DFT results

Formula & Space group & System & Theory & Remark & Result \\
\hline
Hf3Zr3In8 & Amm2 & - & WC & - & density of states N(E) averaged over approximately E$_{F}$ ± 0.4 eV 0.661 states/eV per atom \\
calcium iridium zinc germanide (Ca$_{2}$Ir$_{4}$ZnGe$_{3}$) & #21 & gallium replacing germanium (5-fold site), 1/9 substitution & r2SCAN meta-GGA & - & substitution energy E$_{sub}$ 0.2 eV \\
Ga & - & thin (010)-oriented layer, roughly 12 Å in thickness, outermost Ga sites occupied by Al & vdW-DF-cx & - & WF 4.1 eV \\
Zr2AgZn6 & P6/mmm & (10-10) surface, 13.1 Å film & DFT (PBEsol) & - & WF 4.3 eV \\
Ge$_{2}$Sb$_{4}$STe$_{7}$ & #8 & neutral tellurium vacancy defect (site 3 of 7), 42-atom cell, μ$_{i}$ = μ$_{i}$(pure element) & rVV10 & - & E$_{form}$ 1.4 eV \\
IrLaSbO$_{6}$ & #149 & nitrogen replacing oxygen, 1/18 substitution & BLYP & doubtful: it includes the strain energy of another functional's geometry & substitution energy E$_{sub}$ 3.1 eV \\
Y3Mn2Ni7 & C2/m & Co substituting for Mn, 1 in 6 & SevenNet-0 (machine-learned potential) & - & substitution energy E$_{sub}$ -0.2 eV \\
lithium barium niobium oxide (LiBa$_{5}$Nb$_{4}$O$_{15}$) & #166 & neutral oxygen vacancy defect (site 1 of 3), simulation box of 25 atoms & r²SCAN+rVV10 & - & density of states N(E) averaged over approximately E$_{F}$ ± 0.4 eV 0.281 states/eV per atom \\